Compound  Symmetry  System  experimental value  Theory  Result
molybdenum trioxide  C2, monoclinic  -  MoO3 (Pnma): electronic permittivity = 5.31  r2SCAN  high-frequency dielectric constant 5.62
Th2CN  R-3m, rhombohedral  -  -  PBE  heat of formation -0.93 eV/atom
cesium silver antimony chloride double perovskite  -  anion: Cl  -  r²SCAN+rVV10  reaction energy for hydrolysis to HCl 0.58 eV per H₂O
barium bismuth antimonide (Ba2BiSb2)  C2/m, monoclinic  -  -  r²SCAN+rVV10  density 6.51 g/cm^3; formation energy ΔEcp relative to the most competing phases -8 meV per atom; cohesive energy per atom 3.55 eV/atom; electronic density of states at the Fermi level N(EF) 0.18 per eV per atom